Simulation summary

Formula & Symmetry & System & Theory & Result \\
\hline
Bi$_3$O$_7$Si & #173 & - & DFT-r2SCAN & volume 13.9 Å³ per atom \\
GeHf$_3$O$_8$ (112) surface & #121 & - & DFT-r2SCAN & surface energy 1.53 J/m² \\
Sc2TeS & R3m & neutral S vacancy & DFT-r2SCAN & change of the net moment by a vacancy 0.00 μB \\
Zr2AuZn16 & R3m & - & DFT-r2SCAN & bulk modulus 115 GPa \\